The etch step (*Si)2(*SiH)SiH + H2(g) → (*Si)2SiH2 + *SiH2 (H2 breaking the Si-Si dimer bond) on Si(100)-(2×1):H with one H on each dimer atom (1.18 nm² supercell) was studied in rev-vdW-DF2//r2SCAN+rVV10 (remark: not checked against measurements), where its initial-state adsorption energy E_ads (negative values indicate binding) equals -0.04 eV and its ΔE_rxn (separated reactants → product) equals -0.17 eV.